{"formula": "ThPSe", "sg": "#129", "xc": "r2SCAN+rVV10", "energy width of the hyperbolic regime [eV]": 1.07, "C* value in CIELAB colour space": 9, "color coordinate L*": 56, "a*": 1, "CIE b*": -9, "minimum plasma energy over polarizations [eV]": 0.93}
{"formula": "Lu4NH4", "sg": "P3m1", "xc": "r2SCAN+rVV10", "energy width of the hyperbolic regime [eV]": 0.11, "C* value in CIELAB colour space": 9, "color coordinate L*": 62, "a*": 7, "CIE b*": 6, "minimum plasma energy over polarizations [eV]": 0.92}
{"formula": "SrCa3Pt", "sg": "#38", "xc": "r²SCAN", "energy width of the hyperbolic regime [eV]": 0.00, "C* value in CIELAB colour space": 14, "color coordinate L*": 84, "a*": -3, "CIE b*": 14, "minimum plasma energy over polarizations [eV]": 2.65}
{"formula": "BaCu6P2", "sg": "#123", "xc": "r²SCAN", "energy width of the hyperbolic regime [eV]": 0.00, "C* value in CIELAB colour space": 8, "color coordinate L*": 73, "a*": -1, "CIE b*": 8, "minimum plasma energy over polarizations [eV]": 3.79}
{"formula": "Sr2Sb", "sg": "#139", "xc": "r²SCAN", "energy width of the hyperbolic regime [eV]": 0.13, "C* value in CIELAB colour space": 13, "color coordinate L*": 62, "a*": -1, "CIE b*": -13, "planar-surface αs [%]": 70}
{"formula": "Li2PdCd", "sg": "#225", "xc": "r²SCAN", "energy width of the hyperbolic regime [eV]": 0.00, "C* value in CIELAB colour space": 15, "color coordinate L*": 90, "a*": 5, "CIE b*": 14, "minimum plasma energy over polarizations [eV]": 7.52}
{"formula": "Nb6AlSn", "sg": "#200", "xc": "r²SCAN", "energy width of the hyperbolic regime [eV]": 0.00, "C* value in CIELAB colour space": 2, "color coordinate L*": 80, "a*": 2, "CIE b*": 1, "minimum plasma energy over polarizations [eV]": 3.78}
{"formula": "θ-CuAl2", "sg": "#140", "xc": "r²SCAN", "energy width of the hyperbolic regime [eV]": 0.00, "C* value in CIELAB colour space": 4, "color coordinate L*": 88, "a*": -2, "CIE b*": -3, "minimum plasma energy over polarizations [eV]": 8.53}